DFT results

Formula & System & Method & Remark & Result \\
\hline
reconstructed OH-terminated amorphous InGaZnO$_4$ after substitution of OH by Br at an areal density of 5.2 nm⁻² & recoil ejection of GaBr from the surface, kick along the outward normal to the group GaBr as a whole with ligands that it shared with its neighbours, which has 4 Ga-O and 1 Br-In bonds to the surface and whose Ga lies 2.33 Å below the highest atom, 1.16 nm² cell at 0 K, one trajectory after a recoil of 16.91 eV, the departing fragment being the kicked atoms with any ligands that hung on them, less any that have broken away & r²SCAN molecular dynamics & a learned potential made the glass & height gained by the departing fragment at t = 98.8 fs 3.52 Å; height gained by the departing fragment at t = 119.8 fs 4.02 Å; height gained by the departing fragment at t = 143.8 fs 4.52 Å; height gained by the departing fragment at t = 170.14 fs 5.01 Å; height gained by the departing fragment at t = 206.33 fs 5.51 Å; height gained by the departing fragment at t = 258.88 fs 6.01 Å \\
Si(111) with an on-top H monolayer (one per top Si) in which I replaces H at an areal density of 5.2 nm⁻² & recoil ejection of SiI from the surface, kick along the outward normal to the group SiI as a whole, which has 3 Si-Si bonds to the surface and whose Si lies 2.45 Å below the highest atom, 1.15 nm² cell at 0 K, one trajectory after a recoil of 29.17 eV, the departing fragment being the kicked atoms with any ligands that hung on them, less any that have broken away & r²SCAN molecular dynamics & - & height gained by the departing fragment at t = 8.77 fs 0.53 Å; height gained by the departing fragment at t = 17.8 fs 1.05 Å; height gained by the departing fragment at t = 26.93 fs 1.56 Å; height gained by the departing fragment at t = 36.19 fs 2.06 Å; height gained by the departing fragment at t = 45.59 fs 2.56 Å; height gained by the departing fragment at t = 55.16 fs 3.05 Å \\
bare m-HfO$_2$($\bar{1}$11) surface with HF added (3.1 per nm²) & recoil ejection of HfF from the surface, outward normal recoil of the entire HfF group, E = 25.49 eV (5 Hf-O bonds to the substrate, Hf depth 2.23 Å from the topmost atom), 1.31 nm² lateral cell, 0 K, 1 trajectory, ejected fragment = kicked atoms + ligands carried along − any that split off & r²SCAN molecular dynamics & - & height gained by the departing fragment at t = 97.3 fs 3.51 Å; height gained by the departing fragment at t = 119.8 fs 4.02 Å; height gained by the departing fragment at t = 143.8 fs 4.50 Å; height gained by the departing fragment at t = 172.3 fs 5.02 Å; height gained by the departing fragment at t = 202.3 fs 5.51 Å; height gained by the departing fragment at t = 239.8 fs 6.01 Å \\
hydroxylated α-cristobalite SiO$_2$(101) (4.9 OH/nm², as single silanols) with 4.9 HF/nm² added & recoil ejection of F from the surface, kick along the outward normal to the F atom, which has no covalent bonds to the surface and lies 1.97 Å below the highest atom, 1.63 nm² cell at 0 K, one trajectory after a recoil of 3.608 eV, the departing fragment being the kicked atoms with any ligands that hung on them, less any that have broken away & r²SCAN molecular dynamics & may be off, as the trajectory didn't conserve energy well & height gained by the departing fragment at t = 98.86 fs 3.51 Å; height gained by the departing fragment at t = 115.78 fs 4.01 Å; height gained by the departing fragment at t = 133.27 fs 4.51 Å; height gained by the departing fragment at t = 151.78 fs 5.01 Å; height gained by the departing fragment at t = 172.07 fs 5.51 Å \\
α-Al$_2$O$_3$(0001) originally bare, then O → 2 F substitution at 5.1 per nm² & recoil ejection of AlF from the surface, AlF (bridging ligands included) given a 16.07 eV kick normal to and out of the surface, 2 Al-O, 2 Al-F and 1 F-Al bonds to the surface, Al lying 1.70 Å below the top atom, 1.37 nm² lateral cell, 0 K, one MD run, desorbing fragment = kicked atoms with retained ligands, minus any that broke loose & r²SCAN molecular dynamics & - & height gained by the departing fragment at t = 6.69 fs 0.53 Å; height gained by the departing fragment at t = 14.1 fs 1.03 Å; height gained by the departing fragment at t = 24.62 fs 1.57 Å; height gained by the departing fragment at t = 35.84 fs 2.04 Å; height gained by the departing fragment at t = 49.77 fs 2.57 Å; height gained by the departing fragment at t = 63.32 fs 3.05 Å \\